formula; system; method; remark; energy cost of releasing the etch product from the surface into the gas phase [eV]
non-crystalline AlOF; reaction Al(Me2amd)* + 2 F* → Al vacancy + AlF2(Me2amd)(g) (Me2amd = N,N'-dimethylacetamidinate) at a top Al atom (originally bonded to 4 F and 2 O), in a rebuilt form of the surface, 1.39 nm² cell; RPBE//r²SCAN+rVV10; "not checked against measurements; one site of one small amorphous model"; 2.10
chlorinated m-HfO2(-111) with 9.2 Cl/nm²; reaction Hf(OCH3)2* + 2 Cl* → Hf vacancy + HfCl2(OCH3)2(g) at a top Hf atom (originally bonded to 4 O and 3 Cl), 1.31 nm² cell; HSE06-D3(BJ)//r²SCAN+rVV10; "not checked against measurements; includes the strain of a crowded layer; may include a rearrangement of the surface"; 2.80
(11-20)-oriented α-AlF3; reaction AlH* + 2 F* → Al vacancy + AlHF2(g) at a top Al atom (originally bonded to 5 F), 1.39 nm² cell; RPBE//r²SCAN+rVV10; not checked against measurements; 2.16
(100) crystal plane of beta-phase ZrF4, as a surface; reaction Zr(HCOO)4* → Zr vacancy + Zr(HCOO)4(g) at a top Zr atom (originally bonded to 6 F), 1.54 nm² cell; rev-vdW-DF2//r²SCAN+rVV10; "not checked against measurements; a state may be metastable"; 3.45
InF3(01-12); reaction InBr3* → In vacancy + InBr3(g) at a top In atom (originally bonded to 6 F), 1.17 nm² cell; HSE06-D3(BJ)//r²SCAN+rVV10; "not checked against measurements; a state may be metastable"; 3.10
fluorinated (111) facet of bixbyite In2O3 carrying 3.4 F per square nanometre; reaction In(HCOO)* + 2 F* → In vacancy + InF2(HCOO)(g) at a top In atom (originally bonded to 3 O and 3 F), 1.78 nm² cell; ωB97M-V//r²SCAN+rVV10; "not checked against measurements; a state may be metastable"; 6.17
NiCl2(10-14); reaction Ni(HCOO)2* → Ni vacancy + Ni(HCOO)2(g) at a top Ni atom (originally bonded to 5 Cl), 1.44 nm² cell; HSE06-D3(BJ)//r²SCAN+rVV10; "not checked against measurements; another spin state is close in energy"; 2.78
(110) surface of ZnF2; reaction Zn(py)2* + 2 F* → Zn vacancy + ZnF2(py)2(g) (py = pyridine) at a top Zn atom (originally bonded to 5 F), 1.65 nm² cell; r²SCAN+rVV10; "not checked against measurements; a state may be metastable"; 4.18
(111) surface of CaF2; reaction Ca* + 2 F* → Ca vacancy + CaF2(g) at a top Ca atom (originally bonded to 7 F), 1.52 nm² cell; rev-vdW-DF2//r²SCAN+rVV10; not checked against measurements; 5.92
5-fold site on the ScF3(100) surface; reaction Sc(py)* + 3 F* → Sc vacancy + ScF3(py)(g) (py = pyridine) at a top Sc atom (originally bonded to 5 F), 1.62 nm² cell; rev-vdW-DF2//r²SCAN+rVV10; "not checked against measurements; the vacancy's form may be peculiar to r2SCAN+rVV10"; 5.16
amorphous ZrF4; reaction ZrCl3* + F* → Zr vacancy + ZrFCl3(g) at a top Zr atom (originally bonded to 6 F), 1.39 nm² cell; ωB97M-V//r²SCAN+rVV10; "not checked against measurements; a state may be metastable; one site of one small amorphous model"; 1.97
fluorine-passivated α-Al2O3(0001) with 10.2 fluorine atoms per nm²; reaction Al(HCOO)* + 2 F* → Al vacancy + AlF2(HCOO)(g) at a top Al atom (originally bonded to 3 F and 3 O), in a rebuilt form of the surface, 1.37 nm² cell; RPBE//r²SCAN+rVV10; "not checked against measurements; the starting site has a lower form; the surface has many rebuilt forms, and lower ones may exist"; 2.91